* Tl2AgRhH6 (space group P-3m1): evGW0@r2SCAN theoretical E_g 2.75 eV
* HfPbO4 (space group P-421m), using the HfSnO4 cell parameters: LDA theoretical lowest direct band-gap energy E_dir 1.424 eV
* Pb3S2Se (space group C2/c): PET-OMat-S (machine-learned potential) bulk modulus 49 GPa
* Ag2CaSiSSe3 (space group Cm): GGA-PBEsol harmonic mean of the directional hole effective masses 0.570 m_e
* YLu3Sb2Se2 (space group Cm): SevenNet-0 (machine-learned potential) E_f -1.41 eV atom⁻¹
* L12 Au3Ni: r²SCAN room-temperature resistivity 5.8 μΩ-cm
* B2NAs (space group P-4m2): r²SCAN cell volume per atom 9.6 A^3/atom
* La2S2HF (space group P-6m2): r²SCAN density 5.284 g/cm3, mean NN distance 2.603 Å, cell parameter a 4.127 Å, c 7.711 Å, mean separation ⟨d⟩ between sulfur and its 12 closest neighbors 3.065 Å
* MnHfO3 (space group R-3): MACE-MPA-0 (machine-learned potential) lowest ω_opt(Γ) (< 0 if imaginary) 109.8 cm-1
* KAg3HfSe4 (space group P-43m): HSE06 CBM effective mass 0.30 m_e
* MgCdZnTe2Se (space group C2): PET-MAD-S 1.6 (machine-learned potential) cell volume per atom 30.1 A^3/atom
* Mo4N3 (space group I4/mmm): PET-OMat-S (machine-learned potential) E_f -0.26 eV atom⁻¹
* chalcopyrite AgAlS2 (space group I-42d), +2.4% biaxial strain parallel to (001), zero out-of-plane strain: EV93 theoretical E_g 2.47 eV; vs expt.: unstrained AgAlS2 (chalcopyrite, I-42d): band gap 3.13 eV
* ZnAlBiTe (space group Cm): GGA-PBEsol cell volume per atom 30.0 A^3/atom
* Mg2LaPd2 (space group Fmmm): HSE06 theoretical E_g 0.00 eV
* InBi (space group P4/nmm), +1.5% shear, axes [100] and [001]: PET-OMat-S (machine-learned potential) (remark: without LO-TO splitting) maximum zone-center phonon frequency (no LO-TO splitting) 129 cm-1